Calculated properties

Calculations on ZrNb3Ga2C2 (P3m1) with DFT (r2SCAN) yield a minimum Nb–C interatomic distance of 2.19 Å, a minimum Zr–C interatomic distance of 2.27 Å and a minimum Nb–Ga interatomic distance of 2.82 Å.
With DFT (r2SCAN), we obtain for AlY (Cmcm) a distance between nearest aluminum atoms of 2.63 Å and a minimum Y–Al interatomic distance of 3.13 Å.
With r2SCAN+U, we obtain for Ni3O6Po (R3) a minimum Ni–O interatomic distance of 2.03 Å and a minimum Po–O interatomic distance of 2.05 Å.
With DFT (r2SCAN), we obtain for CuScZr (C2/m) a minimum Sc–Cu interatomic distance of 2.79 Å and a minimum Zr–Cu interatomic distance of 2.81 Å.